Computed values

According to HSE06 ΔSCF on r2SCAN+rVV10 geometries, a surface Hf atom (bonded to 6 O, and to C of the adsorbate; 0.9 Å below the adsorbate-free surface's top heavy atom) beside intact adsorbed ZnEt2 on clean monoclinic HfO$_2$(-111) slab (surface coverage 0.76 nm⁻²) (remark: its lab check passed, but had no case like this; its calibration, in a metal, may not carry over; less sure for a transition metal in a compound) has a binding energy E$_b$ of the hafnium 4f7/2 level with respect to the vacuum level of the surface without adsorbates (calibrated to one measured line) of 21.58 eV.
At the r2SCAN+rVV10 level, atomic O adsorbed on hydroxylated α-Al2O3(0001), with 15.3 bridging OH per nm² (coverage 0.73 per nm²) shows a net Bader charge of the adsorbate of -0.57 e, a vacuum level shift upon adsorption of 0.53 eV and an absolute value of the Hirshfeld magnetic moment on the adsorbate of 0.00 μ_B.
At the DFT (r2SCAN) level, an H atom (of a hydroxyl; nearest O at 0.986 and 1.69 Å; its O has Ga at 1.83 Å (which has 4 O), In at 2.18 Å (5 O)) at interstitial H (charge +1; as a hydroxyl; nearest metals Ga at 2.3 Å, Ga at 2.5 Å, Zn at 2.6 Å, In at 2.7 Å and Zn at 3.2 Å) in amorphous indium gallium zinc oxide with an atomic ratio of In:Ga:Zn = 2:2:1 (remark: such values missed their lab check, which had only other elements; a learned potential made the glass) shows a NQCC C_Q for ²H of 0.224 MHz and a η (EFG) of 0.08.
At the r2SCAN+rVV10 level, Pt-for-S substitution in a freestanding 1T-phase PtS$_2$ monolayer (remark: depends on the cell's size; not checked against measurements) shows a formation energy when neutral (from fcc Pt and α-S) of 2.13 eV, a formation energy of the neutral defect under Pt-rich conditions of 1.58 eV and a formation energy of the neutral defect under S-rich conditions of 3.23 eV.
According to HISS, substitutional N at the O site in a-InGaZnO with In:Ga:Zn = 3:1:1 (on a threefold-coordinated O site with In neighbors at 2.03, 2.06 and 2.09 Å in the pristine host) (remark: a learned potential made the glass; not checked against measurements, and a related check on crystals missed; a single hole may be bound too weakly; one site in one model) has a (+/0) CTL below the CBM of 0.65 eV, a (0/−) CTL below the CBM of 0.55 eV, a (+/0) CTL above the VBM of 2.36 eV and a (0/−) CTL above the VBM of 2.46 eV.
According to r2SCAN + Boltzmann transport, C14 ScOs$_2$ (remark: this method missed its lab check; the mean free path is too short for Boltzmann transport to be reliable) has a ρ$_a$(295 K), phonon-limited of 104 μΩ-cm, a ρ$_c$(295 K), phonon-limited of 36.5 μΩ-cm and an average electrical resistivity over crystal directions at 295 K, phonon scattering only of 64.3 μΩ-cm.
According to HSE06 ΔSCF on r2SCAN+rVV10 geometries, a surface O atom (bonded to Zn, and to Zr of the adsorbate; 0.5 Å above the adsorbate-free surface's top heavy atom) beside the adsorbed product of the step O-H* + ZrCl4 → O-ZrCl3* + HCl on hydroxyl-covered wurtzite-type ZnO(0001) bearing 5.6 bridge-bonded OH groups per square nanometer (surface coverage 0.92 nm⁻²) (remark: its lab check passed, but had no case like this; the slab has an unscreened polarization field; the slab's own field lowers the top's lines by roughly 0.2 eV against the substrate's; the product may have lower forms) has a binding energy E$_b$ of the oxygen 1s level with respect to the vacuum level of the surface without adsorbates (calibrated to one measured line) of 532.77 eV and an O 1s BE shift from the substrate signal of -0.34 eV.
At the optB88-vdW//rev-vdW-DF2 level, the WAl$_5$ (10-11) surface [P6$_3$22] (outer planes as cut: Al/Al/W/Al at depths of 0.0/0.3/0.6/1.0 Å) (remark: not checked against measurements) shows a surface energy (at mid-range chemical potentials) of 2.0 J/m2.
At the PBE0-D3(BJ)//ωB97X-D3(BJ) level, the electron-induced dipolar dissociation of gaseous GeOBr into O⁻ and GeBr⁺ (remark: not checked against measurements) shows a thermochemical reaction threshold ΔE(0 K) of 9.98 eV.
At the CCSD(T)//ωB97X-D3(BJ) level, gaseous CH2Cl2 (name: dichloromethane) (remark: not checked against measurements) shows an electron affinity (adiabatic, anion in loosely held pieces) of 0.60 eV and a VDE of the anion (dissociated into weakly bound fragments) of 3.96 eV.
According to rev-vdW-DF2, outward diffusion of C at the Si-terminated TaSi2(10-12) surface (1.0 C atoms/nm², from its most stable site up to 2.15 Å deep to that on the surface) (remark: not checked against measurements) has an effective barrier for the overall process, ZPE not included of 0.60 eV, a zero-point vibrational energy (ZPVE) correction to the barrier height of -0.02 eV and a kinetic prefactor (300 °C) of 7.2e+12 s⁻¹.
At the ωB97M-V//ωB97X-D3(BJ) level, gaseous RuH2F2 (name: difluorodihydridoruthenium) shows a Ru-centred 4d character of the orbital holding the additional electron in the structurally relaxed anion of 85 %, a F-centred 2p character of the orbital holding the additional electron in the structurally relaxed anion of 14 % and a r$_{rms}$ (added-electron orbital, anion at its optimized geometry) of 1.2 Å.